Computed values

* amorphous In-Ga-O with In:Ga = 1:1, O atom (bonded to 3 In and 1 Ga at 1.87 to 2.31 Å), non-defective cell, melt-quench realization 7: LAK on r²SCAN geometries (remark: such values missed their lab check; a learned potential made the glass) C_Q(¹⁷O) 1.81 MHz
* Co substituting for Si at the coincidence interface of B20 CoSi(001) with Ti(0001), antisite density one per 1.15 nm², 6:15 coincidence cell, 0° rotation, Ti strained by 3.4% and -0.5%: RPBE (remark: the same calculation in r2SCAN missed its lab check; an idealized interface, with no sites tried inside the Ti; the partner has distorted; a lower structure may exist; the interface was relaxed in a higher electronic state; the conductor would break within itself first) change in work of separation per antisite atom (Rice–Wang), antisite on the Ti fracture surface, negative for embrittlement 0.59 eV
* Si dangling bond back-bonded to three C atoms near the interface of SiO$_{2}$ on the polar (0001) and (000-1) faces of 4H-SiC, 0.8 Å into the 4H-SiC from interface 1, the Si face, (0001), of 4H-SiC against SiO2, total charge +1, reaction: Si-H → H in one of that atom's back bonds: HISS (remark: one path at one site in one model; the same calculation in HSE06 missed its lab check) reverse barrier 0.14 eV
* hydroxylated monoclinic ZrO2(-111), with 4.5 bridging OH per nm², C atom (bonded to 2 H, C and Si) of intact adsorbed Si(nPr)(OMe)3, coverage 0.75 per nm²: r²SCAN ΔSCF on r²SCAN+rVV10 geometries (remark: its lab check passed, but had no case like this; a bond of the surface opens) C 1s core ionization energy (relative to the vacuum level of the surface with no adsorbate, calibrated using one experimental peak) 289.18 eV
* amorphous Al$_{2}$O$_{3}$ slab bearing 7.2 OH per square nanometer of surface, band of the Al-O stretch of OH bonded to Al (mixed with the motion of the slab's own bonds; bend of OH bonded to Al; the lower in wavenumber of 2 such; one mode per cell) at the reacting site before the step O-H* + HfCl4 → O-HfCl3* + HCl, 1.1 nm² surface cell: GGA-PBEsol (remark: not checked against measurements; one small patch, and a learned potential made the glass; other bonds also changed, which the equation doesn't show; less sure, as it couples to atoms that were held) IR intensity per cell with the field normal to the surface 1.6 km/mol
* amorphous In2O3, O atom (bonded to 4 In; 3.61 Å from the defect) at an O vacancy (charge +2; the missing O was bonded to 4 In; nearest metals In at 2.3 Å, In at 2.5 Å, In at 2.5 Å, In at 2.7 Å and In at 3.7 Å): HSE06 on r²SCAN geometries (remark: such values missed their lab check; a learned potential made the glass) C_Q(¹⁷O) 3.04 MHz
* Si2CN4 (Aea2), Mo on C's site: DD-RSH-CAM minimum Mo–N interatomic distance in charge state -1 1.74 Å, distance of the Mo atom from the lattice site, charge -1 1.22 Å, minimum Mo–N interatomic distance in charge state -3 1.76 Å, distance of the Mo atom from the lattice site, charge -3 1.20 Å, minimum Mo–N interatomic distance in charge state -4 1.77 Å, distance of the Mo atom from the lattice site, charge -4 1.53 Å
* amorphous 5:1:6 indium-gallium-zinc oxide, Zn atom (bonded to 4 O at 1.90 to 1.99 Å), non-defective cell, melt-quench realization 6: LAK on r²SCAN geometries (remark: such values missed their lab check; a learned potential made the glass) ⁶⁷Zn NQCC (C_Q) 22.3 MHz